Crystal  Symmetry  Case  Method  Remark  Result
cubic Laves phase NbCo₂  -  -  SCAN  -  N(E) within ~0.4 eV of EF 1.408 states/eV per atom
rhombohedral GeSi₁₂C  No. 160  phosphorus substituting for germanium (P_Ge), substituted fraction x = 1/4  HSE06  -  N(E) within ~0.4 eV of EF 0.099 states/eV per atom
orthorhombic LaY₃Hf₃  No. 38  -  PBEsol  -  N(E) within ~0.4 eV of EF 1.399 states/eV per atom; enthalpy of mixing ΔH_mix from the I4/mmm end members Y₄Hf₃ and La₄Hf₃ 5.199 meV atom⁻¹
triclinic Au₂Ag₂GaSn₇  No. 1  long dopant–dopant distance  rev-vdW-DF2  -  N(E) within ~0.4 eV of EF 0.430 states/eV per atom
tetragonal V₅Mo₃  No. 123  tungsten substituting for molybdenum (W_Mo) (site 2 of 2), substituted fraction x = 1/12  PBEsol  -  N(E) within ~0.4 eV of EF 1.077 states/eV per atom
cubic tellurium  No. 221  indium on a lattice site (In_Te), substituted fraction x = 1/64  SOGGA  -  N(E) within ~0.4 eV of EF 0.561 states/eV per atom
cubic Rh₇Sn  No. 225  -  r2SCAN  -  N(E) within ~0.4 eV of EF 1.046 states/eV per atom
monoclinic Cu₄Zn₈Sn  No. 12  neutral antisite copper on the zinc sublattice (Cu_Zn) (10-fold site), 26-atom simulation cell  BEEF-vdW  -  N(E) within ~0.4 eV of EF 0.294 states/eV per atom
tetragonal BaPtGe₃  No. 107  bismuth substituting for germanium (Bi_Ge) (5-fold site), substituted fraction x = 1/15  HSE06  -  N(E) within ~0.4 eV of EF 0.286 states/eV per atom
orthorhombic Y₂RhPt₅  No. 55  -  HSE03  -  N(E) within ~0.4 eV of EF 0.668 states/eV per atom
tetragonal Y₂Pt₃PdGe₄  No. 115  -  r²SCAN+D3(BJ)-ATM  -  N(E) within ~0.4 eV of EF 0.451 states/eV per atom
orthorhombic V₁₃Pd₃  No. 38  neutral vanadium monovacancy (v_V) (site 3 of 7), 32-atom simulation cell  r²SCAN+SOC  -  N(E) within ~0.4 eV of EF 1.069 states/eV per atom
orthorhombic Ta₄Cr₃  No. 65  tungsten substituting for tantalum (W_Ta) (15-fold site), substituted fraction x = 1/16  HISS  -  N(E) within ~0.4 eV of EF 0.542 states/eV per atom
hexagonal Fe₇B₃  No. 186  sulfur substituting for boron (S_B), substituted fraction x = 1/12  r2SCAN  -  N(E) within ~0.4 eV of EF 0.535 states/eV per atom; near-EF spin polarization -38.18 %; total spin moment per cell 60.24 μ_B; largest on-site spin moment 2.432 μ_B
triclinic Ti₃Nb₂Ru₅  No. 2  hafnium substituting for niobium (Hf_Nb), substituted fraction x = 1/6  PBEsol  -  N(E) within ~0.4 eV of EF 0.622 states/eV per atom
Mg3La4Ge  P4/mmm  Pb substituting for Mg (14-fold site), 1 in 12  r²SCAN+SOC  -  N(E) within ~0.4 eV of EF 0.874 states/eV per atom
tetragonal AgInGa₂  No. 123  gold substituting for silver (Au_Ag), substituted fraction x = 1/8  HSE06  -  N(E) within ~0.4 eV of EF 0.321 states/eV per atom
tetragonal InSn₂Sb₃  No. 139  tellurium substituting for antimony (Te_Sb) (next to 1 In and 5 Sn), substituted fraction x = 1/15  r2SCAN  -  N(E) within ~0.4 eV of EF 0.437 states/eV per atom
monoclinic Sc₄AsSb₂Bi  No. 10  neutral antisite bismuth on the arsenic sublattice (Bi_As), 32-atom simulation cell  r²SCAN+SOC  -  N(E) within ~0.4 eV of EF 0.185 states/eV per atom
orthorhombic Ta₄Mo₅  No. 69  -  r2SCAN  -  N(E) within ~0.4 eV of EF 0.605 states/eV per atom
rhombohedral W₄Ni₉  No. 166  neutral nickel monovacancy (V_Ni) (6-fold site), 52-atom simulation cell  HSE06  -  N(E) within ~0.4 eV of EF 0.714 states/eV per atom
HfNi2Si2  I4/mmm  Bi substituting for Ni, 5.56% Bi  r2SCAN  -  N(E) within ~0.4 eV of EF 0.444 states/eV per atom
tetragonal CaAgAl₆  No. 123  neutral calcium monovacancy (V_Ca), 32-atom simulation cell  HSE06  -  N(E) within ~0.4 eV of EF 0.246 states/eV per atom
CuAl2-type iron distannide  -  niobium substituting for iron (Nb_Fe), dopant: Nb, 25%  PBEsol  not the ground state  N(E) within ~0.4 eV of EF 0.670 states/eV per atom; near-EF spin polarization -23.37 %; total spin moment per cell 3.836 μ_B; largest on-site spin moment 1.955 μ_B
tetragonal La₅Ga₂Sn  No. 140  neutral antisite gallium on the tin sublattice (Ga_Sn), 32-atom simulation cell  BEEF-vdW  -  N(E) within ~0.4 eV of EF 1.200 states/eV per atom
tetragonal Mn₃Ge  No. 139  neutral manganese monovacancy (V_Mn) (site 2 of 2), 32-atom simulation cell  r2SCAN  -  N(E) within ~0.4 eV of EF 0.588 states/eV per atom; near-EF spin polarization -21.51 %; total spin moment per cell 9.576 μ_B; largest on-site spin moment 3.769 μ_B
WVS2Se2  P3m1  -  r²SCAN+D3(BJ)  -  N(E) within ~0.4 eV of EF 0.204 states/eV per atom; near-EF spin polarization -33.51 %; largest on-site spin moment 0.992 μ_B
rhombohedral InGa₃As₃Sb  No. 160  -  r²SCAN+D3(BJ)+SOC  -  N(E) within ~0.4 eV of EF 0.065 states/eV per atom
InAl5P4Sb2  P3m1  Sn substituting for Al (site 1 of 5), 1 in 15  MS1  -  N(E) within ~0.4 eV of EF 0.100 states/eV per atom
tetragonal Ta₄AlGe  No. 124  titanium substituting for tantalum (Ti_Ta), substituted fraction x = 1/16  r²SCAN+SOC  -  N(E) within ~0.4 eV of EF 0.549 states/eV per atom
tetragonal NbVGe₂Sb₂  No. 99  -  rev-vdW-DF2  -  N(E) within ~0.4 eV of EF 0.334 states/eV per atom
Ta₂AlC MAX phase  -  -  N12  -  N(E) within ~0.4 eV of EF 0.312 states/eV per atom